intermetallic Co2CuAl (space group C2/c) by EAM (force field) → bulk modulus 88 GPa
Ti2Co2SbAs (space group P-4m2) by DFT-PBE → volume 15.9 Å³/atom
(010) Ga2Al2P3As surface (space group Cm), 3.9 Å film by GLLB-SC → theoretical smallest direct gap 3.710 eV
ordered AlSe0.5S0.5 (space group R3m), two-dimensional (2D) nanosheet, 4 layers by HSE06@PBE (remark: doubtful) → ionization energy 5.95 eV
HfN (space group P63/mmc), (10-10) surface, 8.2 Å film by rVV10 → density of states within about 0.2 eV of the Fermi level 0.355 states/eV per atom
(11-20) CuPt-ordered GaP0.5As0.5 surface, 4.0 Å film by MACE-MPA-0 (machine-learned potential) → surface energy 0.58 J/m2
LiNO3 (space group R-3c) by DFT-PBE → energy of formation -0.98 eV/atom; vs measured: formation enthalpy = -482.3 kJ/mol (trigonal, 298 K)
(11-20) wurtzite MgSe surface, 8.4 Å film by HSE06@PBE → theoretical band gap 3.79 eV; vs measured: bulk MgSe (zinc blende, F-43m): band gap = 4.05 eV (300 K)
K3Ag6NbP2S12 (space group I222) by MACE-MPA-0 (machine-learned potential) → shear modulus (Hill average) 10.76 GPa, Young's modulus (Hill average) 29.03 GPa, highest zone-centre vibration of the computed cell 475.0 cm⁻¹, energy of mixing from KAg2PS4 and KAg2NbS4 in the I-42m structure 0.210 meV/atom
intermetallic LaGdPt2Bi2 (space group P-4m2) by SevenNet-0+D3(BJ) (machine-learned potential) → volume 26.1 Å³/atom
vanadium tin oxide (VSnO4) (space group Cmmm), neutral O vacancy (next to 1 Sn and 2 V), 24-atom cell, from the pure elements by DFT-PBEsol → defect formation energy 4.13 eV
(100) Cd3SSe2 surface (space group Imm2), 6.5 Å film by HSE06@PBE → theoretical band gap 2.37 eV